DFT results

1. the aqueous cleavage of the Si-O bond of SiH2(OSiH3)-OSiH3 (a cluster model of hydrogen silsesquioxane) by H3PO4, 3 further explicit waters, etchant at 1 mol/L, associative path: ωB97M-V/SMD//B3LYP-D4 (remark: this method missed its lab check) electronic energy of the product complex relative to the separated reactants -29.3 kJ/mol
2. hydrolysis of the Si–Ge bond in the SiGe cluster model Si(GeH3)F2-GeH3 by H2O in aqueous solution, microsolvated by 3 additional waters, in pure water, associative channel: ωB97M-V/SMD//B3LYP-D4 (remark: this method missed its lab check) electronic energy of the product complex relative to the separated reactants -123.9 kJ/mol
3. aqueous cleavage of the Si-O bond of Si(OH)3-OAl(OH)3⁻ (a cluster model of a silicate of Al) by OH⁻, 3 additional explicit water molecules, 1 M etchant, associative mechanism: ωB97M-V/SMD//B3LYP-D4 (remark: this method missed its lab check; continuum solvation is poor at so high a charge; includes the metal's uptake of water; the metal may hold too few waters; forms with a further bridge, which can be much lower, were left out) electronic energy of the product complex relative to the separated reactants -69.0 kJ/mol
4. Si-N cleavage reaction in silicon nitride wet etching by aqueous NH2O⁻ (model cluster Si(NH2)3-NHSiH3), 3 additional explicit water molecules, 1 M etchant, associative mechanism: ωB97M-V/SMD//B3LYP-D4 (remark: this method missed its lab check) electronic energy of the product complex relative to the separated reactants -74.4 kJ/mol